Computed values

Ir atom dissolved interstitially in amorphous WN, relaxation started from the biggest holes in the network, averaged over sites by DFT-r2SCAN (remark: not checked against measurements; a learned potential made the glass; the glass settled further at some sites) => heat of solution relative to bulk Ir 0.92 eV
amorphous-phase AlN, one H2O molecule, guest in the most stable position of one cell, its centre 2.48 Å from the nearest atom of the empty glass, nearest guest–host pair H–N at 1.62 Å by rev-vdW-DF2 on r²SCAN+rVV10 geometries (remark: not checked against measurements; a learned potential made the glass; bonds of the glass change; for the intact gas, which may also react with the glass) => incorporation energy relative to the isolated gas species (negative if bound) -0.22 eV
Al1 Ni1 [Pm-3m], Rh substituting for Ni (Rh_Ni) by RPBE on r²SCAN geometries (remark: not checked against measurements) => heat of solution of rhodium (references: bulk Rh and bulk Ni) -0.63 eV
Ni1 Si1 [Pnma], interstitial Sn atom (Sn_i) by RPBE on r²SCAN geometries (remark: not checked against measurements; it pushes an atom of Ni off its site) => heat of solution of Sn from bulk tin 4.07 eV
Al3 Sc1 [Pm-3m], V_Al–Ar complex, Ar coordinated by 4 Sc and 8 Al, vacancy formation energy included, Ar referenced to Ar gas and removed Al to elemental Al by RPBE on rescaled r²SCAN geometries (remark: not checked against measurements) => solution energy without ZPE correction 5.71 eV, heat of solution with the ZPE correction calculated in r2SCAN 5.74 eV
amorphous-phase SiO2, one H2 molecule, guest in the most stable position of one cell, its centre 3.22 Å from the nearest atom of the empty glass, nearest guest–host pair H–O at 2.97 Å by PBE0-D3(BJ) on r²SCAN+rVV10 geometries (remark: not checked against measurements; a learned potential made the glass) => incorporation energy relative to the isolated gas species (negative if bound) -0.13 eV
Mg atom dissolved interstitially in amorphous InGaZnO4, net charge +2, Fermi energy at midgap, cell average over ground-state sites by PBEsol on r²SCAN geometries (remark: not checked against measurements; a learned potential made the glass) => heat of solution relative to bulk Mg -5.15 eV, solution energy relative to a free Mg atom -6.86 eV
La atom dissolved interstitially in amorphous Ta2O5, net charge +3, Fermi energy at midgap, cell average over ground-state sites by DFT-r2SCAN (remark: not checked against measurements; a learned potential made the glass; the glass settled further in some cells) => heat of solution relative to bulk La -7.71 eV, solution energy relative to a free La atom -11.64 eV